{"compound": "clean (0001) surface of ruthenium in comparison with amorphous SiO2 bearing 4.1 OH per square nanometer", "system": "initial uptake of (1-ethyl-1,4-cyclohexadiene)(ethylbenzene)ruthenium after the inhibitor butanal (100 Pa; a layer with a one-molecule gap in each cell wherever it stays), at 10 Pa precursor", "method": "transition-state theory on r2SCAN+rVV10 (no better than guessing on published processes)", "remark": "this method missed its lab check on sticking probabilities; first steps on ideal surfaces, not a film's selectivity; one patch of a glass that a learned potential made; the limits are for a further step that takes 1 s or no time; the reference surface relaxed to a lower form; the slab has a lower form; this approach missed its lab check on selectivity; uptake on Ru(0001) is rough; uptake on SiO2 is rough", "lower bound on log10 of the ratio of uptake rates, Ru(0001) to SiO2, at 150 °C": -12.0, "lower bound on log10 of the ratio of uptake rates, Ru(0001) to SiO2, at 250 °C": -10.3, "lower bound on log10 of the ratio of uptake rates, Ru(0001) to SiO2, at 350 °C": -8.6, "upper limit of log10(R_Ru(0001)/R_SiO2) for uptake at 150 °C": -7.7, "upper limit of log10(R_Ru(0001)/R_SiO2) for uptake at 250 °C": -3.1, "upper limit of log10(R_Ru(0001)/R_SiO2) for uptake at 350 °C": -1.0}
{"compound": "(CH3)2NNH2* → N(CH3)2* + NH2* on Mo(110)", "method": "r2SCAN+rVV10//rev-vdW-DF2", "remark": "the same calculation in rev-vdW-DF2 missed its lab check", "forward activation barrier from the adsorbed reactant [eV]": 0.45, "saddle-point energy with respect to the gaseous reactant [eV]": -1.52}
{"compound": "added Ru atom in a-SiBCN (8% H)", "system": "charge state 0, ground-state site in each structural model, averaged over models", "method": "r²SCAN", "remark": "the glass is a bond-switching model; the guest binds to a flaw of the glass in some cells", "electrons lost by Ru according to Bader charge analysis [e]": -0.20, "total spin moment of the cell [μ_B]": 0}
{"compound": "Cu2Al3", "space_group": "P-3m1", "system": "Cu on Al's site paired with one Al vacancy", "method": "PBEsol + transition-state theory with r2SCAN vibrations", "remark": "the same calculation in r2SCAN missed its lab check on diffusion in compounds; its lowest form is Cu vacancy plus 2 × Cu on Al's site; a lower path may exist", "log10 D_defect (cm²/s) at 300 °C, in-plane (⊥ c)": -13.6}
{"compound": "gas-phase dissociative electron attachment e⁻ + YH(OEt)2 → Y(OEt)2 + H⁻", "method": "ωB97M-V//ωB97X-D3(BJ)", "remark": "not checked against measurements", "thermodynamic energy threshold E_thr at 0 K [eV]": 2.26}
{"compound": "bare (0001) face of ruthenium", "system": "reaction HfCpCl3 → Hf(C5H5)Cl2* + Cl* (HfCpCl3 = trichloro(cyclopentadienyl)hafnium) at a full inhibitor layer of aniline (bound by aniline → C6H6N* + ½ H2; 1.9 per nm²), less one molecule per cell,, cell footprint 1.57 nm²", "method": "r2SCAN+rVV10", "remark": "an unconfirmed saddle", "length of the reacting Hf–Cl bond in the transition-state structure [Å]": 2.83, "length of the reacting Cl–Ru bond in the transition-state structure [Å]": 2.41}
{"compound": "ordinary Zn–O bond in the vicinity of the interface of amorphous HfO2 on amorphous InGaZnO4", "system": "0.4 Å into the amorphous HfO2 from interface 1, total charge 0, reaction: Zn-O + H2 → Zn-H + H-O", "method": "r2SCAN + harmonic transition-state theory", "remark": "one path at one site in one model; the reactants have a lower arrangement; only H's modes are counted; no tunnelling; not checked against measurements", "forward kinetic isotope effect, kH/kD, at 125 °C": 3.4, "forward kinetic isotope effect, kH/kD, at 400 °C": 2.5}
{"compound": "alpha-quartz silica", "space_group": "P3221, no. 154", "system": "Br_O", "method": "DD-RSH-CAM", "remark": "this method missed its lab check", "max. stable charge state q [e]": 1, "lowest stable charge state [e]": -1}
{"compound": "H-terminated Ge(001)-(2×1)", "system": "reaction SiH4(g) + H* → SiH3* + H2(g) (exchange with a surface group; the molecule's Si atom gives one of its own H atoms to the leaving group, and takes the surface's) at a surface Ge atom, cell cross-section 2.56 nm² parallel to the surface", "method": "HSE06-D3(BJ)//r2SCAN+rVV10", "remark": "not checked against measurements", "adsorption energy of the reactant before it reacts (negative values mean binding) [eV]": -0.31, "reaction energy ΔE, separated reactants → separated products [eV]": -0.39, "energy of the adsorbed products relative to the separated reactants, before desorption [eV]": -0.44, "desorption energy of the gas-phase product [eV]": 0.05}
{"compound": "the gas-phase abstraction TiI4 + SiCl3 → TiI3 + SiCl3I", "method": "r2SCAN-D4//ωB97X-D3(BJ)", "remark": "the same calculation in ωB97M-V missed its lab check on transition metals' reaction enthalpies", "enthalpy of reaction at 298 K [kJ mol⁻¹]": -34.8}
{"compound": "diamond cubic Si", "space_group": "Fd-3m", "system": "Al on Si's site next to interstitial Cr, charge 0, spin 5/2, about C3v symmetry, nucleus: Si with 3 Si at 2.34 to 2.39 Å, 1 Al at 2.48 Å and 1 Cr at 2.73 Å, 2.73 Å from the atom with the most spin, mean of 3 alike", "method": "HSE06", "remark": "the isotropic part lacks core polarization", "isotropic hyperfine constant a(²⁹Si) [MHz]": 1.21, "axial component b of the ²⁹Si hyperfine tensor (A∥ = a + 2b) [MHz]": -1.56}
{"compound": "decomposition of adsorbed Rh(acac)3 to adsorbed Rh(acac)2 and adsorbed acetylacetonate on the rhodium (111) surface precovered with 5.1 hydrogen atoms per square nanometer", "system": "1.57 nm² cell, acac: acetylacetonate", "method": "rev-vdW-DF2", "remark": "this method missed its lab check on clean surfaces' barriers; any barrier to entering the layer is left out; DFT didn't follow the whole path", "saddle-point energy with respect to the gaseous reactant [eV]": -1.35}
{"compound": "oxygen vacancy point defect in non-crystalline InGaZnO4", "method": "HISS", "remark": "a learned potential made the glass; not checked against measurements; some of its traps are shallow in r2SCAN, and may ionise in a larger cell", "SD of the (+2/0) CTL over sites [eV]": 0.34, "std. dev. of ε(+2/0) across sites, each charge state taken after any hop to lower energy [eV]": 0.36, "σ of ε(+2/0) over sites, both charges on the same site [eV]": 0.36}
{"compound": "beta-silicon nitride", "system": "As_N, N(6h) site, charge state 0, As displaced off-site on relaxation, isotropic average", "method": "r2SCAN + T-matrix and Boltzmann transport", "remark": "this method missed its lab check; may not be converged in the phonon mesh; rough, as it's largely extrapolated to long waves; this method makes the pure crystal's conductivity far too high", "κph (T = 300 K, n_def = 1 × 10²¹ cm⁻³) [W m-1 K-1]": 26.7}
{"compound": "surface-bound SiHF3 on silicon-terminated tetragonal WSi2(112)", "method": "rev-vdW-DF2", "change in zero-point energy upon adsorption [eV]": 0.01, "q_ads (Bader) [e]": -0.05, "change in work function due to adsorption of one adsorbate per 1.24 nm² [eV]": 0.26, "wavenumber of the stiffest harmonic adsorbate mode [1/cm]": 2271}
{"compound": "gaseous MnCl⁻", "system": "sextet, anion of: manganese monochloride", "method": "ωB97X-D3(BJ)", "Hirshfeld charge of the manganese atom [e]": -0.49, "Hirshfeld charge of the chlorine atom [e]": -0.51, "Hirshfeld atomic spin population of manganese": 4.92, "Hirshfeld atomic spin population of chlorine": 0.08}
{"compound": "gaseous Zr(OMe)3", "system": "name: trimethoxozirconium", "method": "ωB97M-V//ωB97X-D3(BJ)", "Zr 4d character of the vertically ionized orbital [%]": 61, "Zr 5s character of the vertically ionized orbital [%]": 35, "RMS radius of the vertically ionized orbital [Å]": 1.7}
{"compound": "contact between (111)-oriented fcc Cu and (0001)-oriented hcp Ru with an interlayer of 6.8 O atoms per nm²", "system": "layers listed bottom to top, 13:12 commensurate supercell, up to 1.4% strain, close-packed directions misaligned by 16° between successive crystals", "method": "r²SCAN", "remark": "an idealized interface; a lower structure may exist", "Bader charge of interlayer O, averaged over atoms [e]": -1.03, "shortest O-Cu contact [Å]": 1.85, "shortest O-Ru contact [Å]": 1.96}
{"compound": "reaction WF4Cl(g) + e⁻ → WF3Cl⁻(g) + F(g)", "method": "B2GP-PLYP-D3(BJ)//ωB97X-D3(BJ)", "remark": "not checked against measurements", "thermodynamic energy threshold E_thr at 0 K [eV]": 2.52}
{"compound": "non-crystalline In-Zn oxide of metal composition In:Zn = 1:1", "system": "Zn atom (bonded to 4 O at 1.93 to 2.01 Å) (the higher in coupling of 2 such), quenched sample no. 2, free of defects", "method": "r²SCAN", "remark": "such values missed their lab check; a learned potential made the glass", "⁶⁷Zn C_Q [MHz]": 19.3, "quadrupolar asymmetry": 0.60}
{"compound": "N-terminated (111) interface of NaCl-structure TiN with (111)-oriented FCC Cu", "system": "layers listed bottom to top, 9:13 commensurate supercell, up to 0.8% strain, close-packed directions misaligned by 14° between successive crystals", "method": "r²SCAN", "remark": "an idealized interface", "interlayer spacing (between the lower TiN and the upper Cu) [Å]": 1.76, "closest N–Cu contact between the TiN below and the copper above [Å]": 1.92, "closest Ti–Cu contact between the TiN below and the copper above [Å]": 2.80}
{"compound": "elementary step Ir(CH2CHCH2)2* + * → Ir(CH2CHCH2)(CH2CCH2)* + H* on Ir(211)", "method": "harmonic transition-state theory on r2SCAN+rVV10//rev-vdW-DF2", "remark": "the same calculation in rev-vdW-DF2 missed its lab check on barriers", "log10(kf/s⁻¹) at 200 °C": 8.0, "log10(kf/s⁻¹) at 300 °C": 8.9, "log10(kf/s⁻¹) at 400 °C": 9.6, "log10 of the reverse rate constant in s⁻¹ at 300 °C, per site at unit coverages": 3.4}
{"compound": "wurtzite AlN with Mg replacing Al at the 180° domain wall on (21-30)", "system": "IDB* kinked at intervals of 2½ cells, wall step carried by those kinks, +2% equibiaxial strain normal to P, charge -1, areal defect density on the wall of 1 per 82 Å²", "method": "HSE06 on r2SCAN+rVV10 geometries", "remark": "not checked against measurements", "energy barrier for moving the defect-free domain wall over the same wall area [eV]": 0.824}
{"compound": "non-crystalline Al2O3 carrying 7.2 OH per nm² of surface", "system": "O atom (bonded to C, and to Al of the surface) of intact adsorbed MeCHO, adsorbate coverage of 0.90 per nm²", "method": "r2SCAN ΔSCF on r2SCAN+rVV10 geometries", "remark": "one small patch, and a learned potential made the glass; the surface is metastable, as it has a lower form; at best metastable, as a reacted form is lower; less sure, as electrons probably drifted into a level that the hole pulls down", "O 1s binding energy (referenced to the vacuum level of the adsorbate-free surface, calibrated to one measured line) [eV]": 538.85, "oxygen 1s core-electron binding energy shift (ΔCEBE) from the same level in the substrate [eV]": 2.82, "final-state (screening) contribution to the O 1s binding energy shift from the substrate line [eV]": 0.36}
{"compound": "reaction Al(CH3)* → Al* + CH3* on Al/Sc-terminated Al3Sc(111) precovered with 13.8 Al per nm²", "system": "1.16 nm² of surface per periodic cell", "method": "harmonic transition-state theory on rev-vdW-DF2", "remark": "this method missed its lab check on clean surfaces' barriers", "log10(kf/s⁻¹) at 200 °C": 2.9, "log10(kf/s⁻¹) at 300 °C": 4.5, "log10(kf/s⁻¹) at 400 °C": 5.6, "log10 of the reverse rate constant in s⁻¹ at 300 °C, per site at unit coverages": 8.3}
{"compound": "gaseous MoHBr3", "method": "ωB97M-V//PBE0-D3(BJ)", "ground-spin-state multiplicity": 3}
{"compound": "Mn substituting for Si at the (110) twin boundary in MnP-type NiSi", "system": "one solute atom per 0.68 nm²", "method": "RPBE", "remark": "not checked against measurements; the fracture surfaces are metastable", "Rice-Wang strengthening energy per solute atom (positive = strengthening, negative = embrittling), solute left at its as-cleaved site [eV]": 0.24}
{"compound": "cyclo[CH(SiCl2)CHCHCHCH]* → cyclo[CH(SiCl)CHCHCHCH]* + Cl* on the Si-terminated (111) surface of CoSi2", "method": "rev-vdW-DF2", "remark": "this method missed its lab check", "forward activation barrier from the adsorbed reactant [eV]": 0.36}
{"compound": "gas-phase reaction TiCl3(NEtMe) → TiCl2(NEtMe) + Cl", "method": "r2SCAN-D4//PBE0-D3(BJ)", "bond dissociation enthalpy at 298 K [kJ mol⁻¹]": 429.3}
{"compound": "isolated bismuth adatom on an unsupported 2H-WSe2 monolayer", "method": "r2SCAN+rVV10", "remark": "the carrier is lower when delocalised; such values missed their lab check", "(−/0) CTL above the VBM [eV]": 2.07, "(−/0) CTL below the CBM [eV]": -0.36, "absolute (0/-1) transition level (vacuum level = 0) [eV]": -3.28}
{"compound": "(-111)-oriented monoclinic HfO2 after surface hydroxylation (2.3 × 10¹⁴ terminal and 2.3 × 10¹⁴ bridging OH groups/cm²)", "system": "O atom (in Br2HHfO; bonded to H and Hf) of the adsorbed product of the step O-HfBr3* + H2O → O-HfBr2(OH)* + HBr (earlier: HfBr4 binds at O-H and loses Br as HBr), adsorbate coverage of 0.76 per nm²", "method": "PBEsol ΔSCF on r2SCAN+rVV10 geometries", "remark": "not checked against measurements; the product may have lower forms", "ΔEB(O 1s) relative to O bound to 2 H in H2O(g) [eV]": -3.26}
{"compound": "the third intermediate in the aqueous cleavage of the Si-O bond of Si(OSiH3)2Cl-OSiH3 (a cluster model of SiO2) by water", "system": "3 further explicit waters, in pure water, associative path; at this point: adduct", "method": "B3LYP-D4/C-PCM", "r(Si–O_leaving) [Å]": 1.866}